Simulation summary

amorphous SiO$_{2}$ with free surface OH in reconstructed form, with HF added at 5.5 per nm², recoil ejection of HF from the surface, 0 K, 1.45 nm² cell, kick of HF as one unit along the outward surface normal, not covalently bound, F 2.78 Å beneath the topmost atom; DFT (r2SCAN) (remark: a learned potential made the glass); F–H distance inside the group before the recoil kick 0.98 Å; H-O distance at its nearest contact with the surface (before the kick) 1.48 Å; summed Bader atomic charges of the moiety before the momentum kick -0.07 e; pre-kick Bader charge of the kicked F -0.85 e